Calculated properties

Compound & Space group & System & Functional & Remark & Result \\
\hline
pristine NiSi(010) in the Pnma setting with b as the smallest lattice parameter & - & Hf atom (in HfI2; bonded to 2 I, and to 3 Si and 3 Ni of the surface) of reacted HfI4 (split into HfI2 (on Ni and Si), I (on Ni) and I (on Si)), coverage 0.89 per nm² & r²SCAN on r²SCAN+rVV10 geometries & the thin slab distorts; the surface is metastable, as it has a lower form; other products may be lower & ground-state QTAIM charge of Hf 1.60 e; Bader charge on core-ionised Hf, counting the hole's positive charge 1.09 e; increase in the adsorbate's Bader electron population with the core hole (an overestimate of the charge transfer) 1.38 \\
pristine monoclinic HfO2(001) & - & surface Hf atom (bonded to 6 O, and to O of the adsorbate; 1.1 Å below the adsorbate-free surface's top heavy atom) beside intact adsorbed H2O, coverage 0.95 per nm² & r²SCAN on r²SCAN+rVV10 geometries & the surface is metastable, as it has a lower form; at best metastable, as a reacted form is lower & ground-state QTAIM charge of Hf 2.60 e; Bader charge on core-ionised Hf, counting the hole's positive charge 2.74 e \\
β-silicon nitride & #176 & defect pair of a silicon-on-nitrogen antisite and hafnium on the silicon site (SiN–HfSi), charge +3, on the N site with 3 Si at 1.73 to 1.74 Å, atom: Hf with 6 N at 2.48 to 2.64 Å and 4 Si at 2.56 to 2.95 Å, part of the defect & DFT (r2SCAN) & the vacancy's electrons may be shared out unevenly & Hf Bader charge q (ground state) 1.76 e \\
NbB2 & P6/mmm & Hf migration by the vacancy mechanism, on Nb's site, paired with a vacancy of Nb & DFT (r2SCAN) & - & Bader charge of Hf in the lowest-energy configuration 1.73 e; μ(Hf) in the lowest-energy state 0 μB; ground-state relaxation volume -2.8 Å3; nearest hafnium-boron separation in the lowest-energy state 2.45 Å; nearest hafnium-niobium separation in the lowest-energy state 3.11 Å \\
palladium silicide & #189 & vacancy-mediated hafnium diffusion, on Pd's site, paired with a vacancy of Pd & DFT (r2SCAN) & - & Bader atomic charge of hafnium in the transition-state configuration 1.78 e; magnetic moment of Hf at the transition state 0 μB; saddle-point relaxation volume 8.0 Å3; d_min(Hf-Pd) at the TS 2.73 Å; d_min(Hf-Si) at the TS 2.81 Å \\
ordered Hf0.5Zr0.5O2 & #7 & defect pair of yttrium on the zirconium site and nitrogen on the oxygen site (YZr–NO), polar orthorhombic phase, Hf and Zr in alternate (001) planes, charge 0, on the O site with 2 Hf at 2.04 to 2.13 Å and 1 Zr at 2.17 Å, atom: Hf with 6 O at 2.05 to 2.21 Å and 1 N at 2.14 Å, 2.1 Å from the defect & DFT (r2SCAN) & - & Hf Bader charge q (ground state) 2.58 e; defect-induced change in the Bader charge on hafnium -0.08 e \\
interstitial Hf in amorphous Cu50Zr50 & - & relaxed from the largest voids, mean over sites & DFT (r2SCAN) & a learned potential made the glass & Hf Bader charge at the local minimum 0.61 e; atomic volume of Hf at its relaxed site from Bader analysis 18.8 Å3; on-site magnetic moment of hafnium in its relaxed configuration 0 μB; nearest-neighbor distance of Hf in the relaxed structure 2.62 Å \\
hexagonal lanthana & #164 & defect pair of an oxygen vacancy and hafnium on the lanthanum site (VO–HfLa), charge +1, on the O site with 6 La at 2.73 Å, atom: Hf with 5 O at 2.04 to 2.20 Å, part of the defect & DFT (r2SCAN) & leaves out electrons in basins with no nucleus & Hf Bader charge q (ground state) 2.07 e \\